Calculations on gaseous SiHI2 (name: diiodosilyl radical) with ωB97M-V//ωB97X-D3(BJ) yield a Si 3p character of the excess-electron orbital in the relaxed anion of 37 %, an I 5p character of the excess-electron orbital in the relaxed anion of 34 %, a Si 3s character of the excess-electron orbital in the relaxed anion of 21 %, a H 1s character of the excess-electron orbital in the relaxed anion of 6 % and a root-mean-square orbital radius r_rms of the excess electron (relaxed anion) of 2.2 Å.
Calculations on the reaction Ru(PhEt)(chd)(g) + 4 N2H4(g) → Ru(s) + C6H6(g) + 8 HCN(g) + 10 H2(g) (PhEt: ethylbenzene, chd: 1,3-cyclohexadiene) with r²SCAN+rVV10//rev-vdW-DF2 (remark: this method missed its lab check, putting depositions too far uphill) yield a ΔEel for the reaction of 11.09 eV, a free energy of reaction, ΔGr, at 200 °C and a partial pressure of 1 bar for each gas of -1.09 eV, a free energy of reaction, ΔGr, at 300 °C and a partial pressure of 1 bar for each gas of -3.06 eV and a free energy of reaction, ΔGr, at 400 °C and a partial pressure of 1 bar for each gas of -5.06 eV.
With binary-encounter-Bethe (BEB) theory on Hartree-Fock orbitals with an ωB97M-V threshold, we obtain for gaseous Rh(thd)(CO)2 (name: dicarbonyl(2,2,6,6-tetramethyl-3,5-heptanedionato)rhodium) (remark: not checked against measurements; Hartree-Fock's electronic state may differ from DFT's) a rate coefficient for ionization by electron impact (Maxwell–Boltzmann distribution, k_BT_e = 2 eV) of 7.2e-16 m³/s, a rate coefficient for ionization by electron impact (Maxwell–Boltzmann distribution, k_BT_e = 3 eV) of 5.8e-15 m³/s, a rate coefficient for ionization by electron impact (Maxwell–Boltzmann distribution, k_BT_e = 5 eV) of 4e-14 m³/s and a rate coefficient for ionization by electron impact (Maxwell–Boltzmann distribution, k_BT_e = 10 eV) of 2.3e-13 m³/s.
With PBE0-D3(BJ), we obtain for the gas-phase reaction Cr(PF3)5 → Cr(PF3)4 + PF3 a Cr-P bond length to the leaving ligand in the reactant of 2.202 Å, an overall Wiberg-Mayer bond order between the leaving ligand and the rest of the complex of 0.72, an inverse compliance constant of the breaking bond of 178 N/m, a Σq_Bader over the atoms of the leaving ligand, reactant state of -0.10 e and a De (frozen fragment geometries) of 197 kJ/mol.
Calculations on a nitrogen-on-oxygen substitution in c-In2O3 (charge state 0, C1 symmetry) with PBEsol at r²SCAN's lattice yield an average N–In bond length over 3 bonds to the defect N of 2.166 Å.
Calculations on La dissolved interstitially in amorphous silicon nitride SiN:H with 20% H (+3 charge state, Fermi level at the middle of the gap, averaged over supercells using the most stable site in each) with PBEsol on r²SCAN geometries (remark: not checked against measurements; the glass is a bond-switching model; the guest binds to a flaw of the glass in some cells) yield a formation energy in the La-rich limit (bulk La reference) of -0.47 eV and a solution energy relative to a free La atom of -5.21 eV.
With transition-state theory on ωB97M-V//PBE0-D3(BJ), we obtain for the gas-phase reaction GaMe2(OiPr) → GaHMe2 + Me2CO (remark: not checked against measurements; the saddle lies below the separated products) a log10 k∞ (s⁻¹) at 200 °C of -0.5, a log10 k∞ (s⁻¹) at 300 °C of 1.9 and a log10 k∞ (s⁻¹) at 400 °C of 3.5.
Calculations on MoOCl4 adsorbed on a full inhibitor layer of trimethoxy(propyl)silane (bound by Si(nPr)(OMe)3 → SiC5H13O2* + CH2O* + ½ H2; 2.0 per nm²), less one molecule per cell, on clean Mo(110) surface (1.54 nm² periodic slab model) with r²SCAN+rVV10 yield a shortest adsorbate–surface O–Mo distance (O of the adsorbate, Mo of the surface) of 2.00 Å, a closest Mo···Mo contact between the adsorbed molecule and the surface of 2.56 Å, a height of the precursor Mo atom above the topmost heavy atom of the undisturbed layer of -3.2 Å and a total Bader charge of the adsorbed molecule of -2.41 e.
Calculations on the gas-phase protolysis Rh(acac)(cod) + HI → Rh(cod)I + Hacac (Hacac: acetylacetone (enol), acac: acetylacetonate, cod: 1,5-cyclooctadiene) with ωB97M-V//ωB97X-D3(BJ) yield an Eckart tunneling correction factor for the highest transition state at 100 °C of 1, an Eckart tunneling correction factor for the highest transition state at 200 °C of 1, an Eckart tunneling correction factor for the highest transition state at 300 °C of 1 and an Eckart tunneling correction factor for the highest transition state at 400 °C of 1.
With non-spin-polarized r²SCAN+rVV10//rev-vdW-DF2, we obtain for CH3N(ads) → CH2N(ads) + H(ads) on RuAl(100) (remark: the same calculation in rev-vdW-DF2 missed its lab check; these minima needn't be the lowest) an Ea (forward, from the last local minimum before the TS) of 0.714 eV and an ETS − E(local minimum just after the TS) of 0.250 eV.
Calculations on the gas-phase dissociative ionization e⁻ + PO → P⁺ + O + 2 e⁻ with ωB97M-V//ωB97X-D3(BJ) (remark: not checked against measurements) yield a 0 K thermochemical limit for the reaction of 16.48 eV.
Calculations on OH⁻-mediated Si–O bond scission in the SiO2 model cluster Si(OH)2F-OSi(OH)3 in water (1 further explicit water, etchant at 1 mol/L, associative path) with ωB97M-V/SMD//B3LYP-D4 (remark: this method missed its lab check; with so few waters the separated reactants lie too high, so the etchant seems too reactive) yield a ΔEel(separated reactants → reactant complex) of -129.4 kJ/mol, an electronic energy of TS1 (Si–O bond formation and H transfer) relative to the separated reactants of -85.9 kJ/mol, an electronic energy of the intermediate adduct with respect to the isolated reactants of -140.3 kJ/mol, an Eel(TS2, Si–O cleavage) − Eel(separated reactants) of -93.8 kJ/mol and an Eel(product complex) − Eel(separated reactants) of -115.1 kJ/mol.
With r²SCAN on r²SCAN+rVV10 geometries, we obtain for an N atom (in C10H23MoN3; bonded to 2 C and Mo) of the adsorbed product of the step O-Mo(NtBu)2(NMe2)* + O → O-Mo(NtBu)2(NMeCH2)* + OH (earlier: Mo(NtBu)2(NMe2)2 binds at O-H and loses NMe2 as HNMe2) on hydroxylated α-cristobalite SiO2(101) (single silanols, 4.9 OH/nm²) (adsorbate coverage of 0.61 per nm²) (remark: the product may have lower forms) a ground-state q_Bader(N) of -1.31 e, a net Bader charge of the core-ionized nitrogen atom, core-hole charge included of -1.24 e and a core-hole-induced increase in the adsorbate's Bader electron count (overestimates CT) of 0.17.
Calculations on an N atom (bonded to 3 C, and to Hf of the surface) of intact adsorbed NEt3 on hydroxylated monoclinic HfO2 (-111) facet with 2.3 terminal OH and 2.3 μ-OH groups per nm² (adsorbate coverage of 0.76 per nm²) with PBEsol ΔSCF on r²SCAN+rVV10 geometries (remark: not checked against measurements) yield a core-level N 1s binding-energy shift (relative to N bonded to 3 C in gaseous NEt3) of 0.34 eV.
With scalar-relativistic r²SCAN, we obtain for the vanadium–bismuth neutral-atom pair in isolation (lowest state identified, spin-unrestricted SCF) a number of spin-up minus spin-down electrons with the atoms 1.4 Å apart of 4, a number of spin-up minus spin-down electrons with the atoms 1.5 Å apart of 4, a number of spin-up minus spin-down electrons with the atoms 1.6 Å apart of 4 and a number of spin-up minus spin-down electrons with the atoms 1.8 Å apart of 4.
With optB88-vdW//rev-vdW-DF2, we obtain for the reaction iPr-amd* + O* → CH3CH(CH3)NC(CH3)NC(CH3)CH3* + OH* on Cu(111) (iPr-amd: N,N'-diisopropylacetamidinate) (remark: not checked against measurements) a reaction energy with each species adsorbed separately of 0.16 eV.
With rev-vdW-DF2, we obtain for CFO adsorbed on Ir(211) (remark: this method missed its lab check) an E_f (vs. H2O(g), CH4(g), HF(g), H2(g)) of 0.94 eV.
Calculations on an In atom (neighbours O at 2.06, 2.08, 2.19 and 2.27 Å; H at 1.85 Å; nearest metal In at 3.13 Å; 1.85 Å from the defect) at an O vacancy holding two H (charge +2; as one H on metal and a hydroxyl; the missing O was bonded to 2 In and 1 Zn; nearest metals In at 2.0 Å, In at 2.3 Å, Zn at 2.7 Å, Ga at 3.4 Å and Ga at 3.6 Å) in amorphous InGaZnO4 (a-InGaZnO4) with r2SCAN (remark: not checked against measurements; a learned potential made the glass; the structure isn't a minimum in HSE06; without the cell's charged background, about 0.2 eV higher per unit of positive charge; with the core hole its sign may differ) yield an initial-state In 1s core-level shift (CLS) from the mean In binding energy in the defect-free film of 0.66 eV and a change in the atom's initial-state In 1s binding energy on introducing the defect of 0.80 eV.
Calculations on the complex formed by a germanium-on-silicon substitution and a carbon monovacancy in 4H-SiC (4H, charge state +1, S = 1/2, hexagonal Si and quasi-cubic C sites, approximately Cs symmetry) with DD-PBE0 on HSE06 geometries yield a total spin population on the C atoms of 0.30 electrons, a total spin population on the Ge atoms of 0.14 electrons and a total spin population on the Si atoms of 0.56 electrons.
With r²SCAN on HSE06 geometries, we obtain for an antimony-on-gallium substitution in wurtzite GaN (charge +1, spin 1/2, about C3v symmetry, nucleus: N with 3 Ga at 1.96 Å and 1 Sb at 2.12 Å, with the most spin) (remark: in a test radical the isotropic part was over 25% off the all-electron value) an a_iso(¹⁴N) of 88.7 MHz and a dipolar hyperfine coupling T of ¹⁴N (A∥ = A_iso + 2T) of 9.79 MHz.
With RPBE//rev-vdW-DF2, we obtain for Mo(HBr)(NH)Br adsorbed on Mo/N-terminated β-Mo2N(001) (remark: the same calculation in rev-vdW-DF2 missed its lab check; the program warned about an electronic state) a reaction energy to form it from solid molybdenum and gaseous HBr, NH3 and H2 of -0.89 eV.
With r²SCAN + T-matrix and Boltzmann transport, we obtain for Zn on Cd's site in zinc-blende CdTe (F-43m) (neutral, 1e20 defects/cm³) (remark: this method missed its lab check; a lower structure may have been missed; this charge state may not be the stable one) a defect contribution to the mean phonon scattering rate at 0.5 THz of 0.14 ns⁻¹, a defect contribution to the mean phonon scattering rate at 1 THz of 8.8 ns⁻¹ and a defect contribution to the mean phonon scattering rate at 1.5 THz of 34 ns⁻¹.
With ωB97M-V//ωB97X-D3(BJ), we obtain for gaseous V(SH) (name: (sulfanyl)vanadium) a V 4s character of the vertically ionized orbital of 50 %, a V 3d character of the vertically ionized orbital of 47 % and a root-mean-square radius of the orbital emptied on vertical ionisation of 1.6 Å.
With optB88-vdW//rev-vdW-DF2, we obtain for the reaction AlI* → Al* + I* on Al/Ni-terminated NiAl(110) precovered with 3.2 I per nm² (periodic surface cell of 0.94 square nanometres) (remark: this method puts whole depositions too far uphill) a reaction energy with each species adsorbed separately of 0.61 eV.
With ωB97M-V//ωB97X-D3(BJ), we obtain for gaseous F (name: fluorine atom) (remark: not checked against measurements) an adiabatic electron affinity (AEA) of 3.34 eV.
Calculations on an O atom (bonded to 2 Ga and 1 Zn; 2.80 Å from the defect) at an O vacancy holding one H (charge -1; as H on metal; the missing O was bonded to 3 Ga; nearest metals Ga at 1.3 Å, Ga at 2.0 Å, Ga at 2.4 Å, Ga at 3.0 Å and Ga at 3.5 Å) in a-GaZnO (Ga:Zn = 5:1) with r2SCAN (remark: not checked against measurements; a learned potential made the glass; metals trap two of the electrons, and in HSE06 such forms are almost never as stable as charge +1; without the cell's charged background, about 0.2 eV higher per unit of positive charge; with the core hole its sign may differ) yield an initial-state O 1s core-level shift (CLS) from the mean O binding energy in the defect-free film of -0.24 eV and a change in the atom's initial-state O 1s binding energy on introducing the defect of -0.13 eV.
Calculations on aqueous-phase [MoF5(H2O)] (octahedral coordination, spin doublet) with ωB97M-V/SMD//B3LYP-D4 with no outer waters yield a lowest Mo–F WBI of 0.68, a greatest Wiberg index W(Mo–F) of 0.80 and a Wiberg bond order between Mo and coordinated water of 0.39.
Calculations on the vacancy-mediated jump of one Mo solute atom into an adjacent vacant Au site in Au (Fm-3m, #225) (migration path of 2.92 Å, initial-to-final site vector (0, 0.5, 0.5) in crystal coordinates) with r2SCAN (remark: not checked against measurements; sensitive to the k-points; not relaxed in its magnetic state; may depend on the cell's size) yield an activation barrier for the jump of 0.96 eV.
Calculations on a lanthanum-on-boron substitution in zincblende BP (F-43m, #216) (charge state 0, optimized geometry with off-center La, 1E20 defects/cc) with HSE06 (partly with r²SCAN force constants) + T-matrix and Boltzmann transport (remark: the same calculation in r2SCAN missed its lab check; from a small supercell, whose images affect the defect strongly; rough, as an atom is too loosely held to be harmonic; the force constants are rough) yield an average phonon-defect scattering rate at 1.5 THz due to force-constant changes only of 1.1 ns⁻¹, an average phonon-defect scattering rate at 2 THz due to force-constant changes only of 14 ns⁻¹, an average phonon-defect scattering rate at 3 THz due to force-constant changes only of 100 ns⁻¹, an average phonon-defect scattering rate at 4 THz due to force-constant changes only of 37 ns⁻¹, an average phonon-defect scattering rate at 6 THz due to force-constant changes only of 120 ns⁻¹ and an average phonon-defect scattering rate at 8 THz due to force-constant changes only of 150 ns⁻¹.
Calculations on the removal of one surface atom as Rh(g) on initially bare Rh(100), after adsorbing 0.9 O per nm² (1.15 nm² cell) with RPBE//r²SCAN+rVV10 (remark: not checked against measurements; an upper bound) yield a removal energy of the most easily removed site found, with surface species providing any ligands of 5.20 eV.
With r²SCAN+rVV10, we obtain for SiH4 on a Si(100)-(2×1) slab whose dimers each hold one OH and one H, with all OH on the same side of the row (0.85 intact molecules per nm²) a shortest adsorbate-surface Si(ads)···O(surf) contact (non-bonded) of 2.97 Å and a largest Δd(Si-H) on adsorption of 0.007 Å.
Calculations on N on O's site next to a vacancy of La in hexagonal La2O3 (P-3m1) (charge +1, spin 1/2, on the O site with 4 La at a mean 2.39 Å, about C1 symmetry, nucleus: O with 1 N at 1.37 Å and 3 La at 2.55 to 2.58 Å, 1.37 Å from the atom with the most spin) with r²SCAN on HSE06 geometries (remark: in a test radical the isotropic part was over 25% off the all-electron value) yield an isotropic hyperfine parameter a for ¹⁷O of -23.1 MHz and a ¹⁷O anisotropic HFCC A_aniso (A∥ = A_iso + 2A_aniso) of -24.8 MHz.